{"formula": "Mo1 Zn1 (001)", "sg": "Cmme", "xc": "PBEsol", "surface energy σ [J m-2]": 1.0}
{"formula": "Fe2 Ga1 Sb1 W2 (101)", "sg": "I-42d", "case": "no spin", "xc": "r2SCAN+rVV10", "surface energy σ [J m-2]": 2.9}
{"formula": "Mo3 Tc1 V4 (101)", "sg": "I4/mmm", "xc": "r2SCAN", "surface energy σ [J m-2]": 3.3}
{"formula": "orthorhombic perovskite CaVO3 (120)", "xc": "r2SCAN", "surface energy σ [J m-2]": 1.0}
{"formula": "Pt3 W1 (021)", "sg": "Pmmn", "xc": "r2SCAN", "surface energy σ [J m-2]": 2.2}
{"formula": "BaSr2BiI2Br", "sg": "P4/mmm", "case": "(100) surface", "xc": "r2SCAN", "surface energy σ [J m-2]": 0.3}
{"formula": "D88 Zr5Si3 (0001)", "xc": "r2SCAN", "surface energy σ [J m-2]": 1.9}
{"formula": "Cu3 Ge4 Ni9 P2 (10-12)", "sg": "P-62m", "case": "no spin", "xc": "r2SCAN", "surface energy σ [J m-2]": 1.1}
{"formula": "O1 P2 Sr3 (210)", "sg": "P4/mbm", "xc": "r2SCAN", "remark": "may be polar", "surface energy σ [J m-2]": 0.9}
{"formula": "Be1 O3 Zn2 (132)", "sg": "Imm2", "xc": "r2SCAN", "surface energy σ [J m-2]": 1.2}
{"formula": "Al2 Be1 N4 Sn1 (111)", "sg": "I-42m", "xc": "r2SCAN", "remark": "may be polar", "surface energy σ [J m-2]": 2.5}
{"formula": "tungsten dioxydifluoride (10-11)", "sg": "R3c", "xc": "r2SCAN+rVV10", "remark": "may be polar", "surface energy σ [J m-2]": 1.5}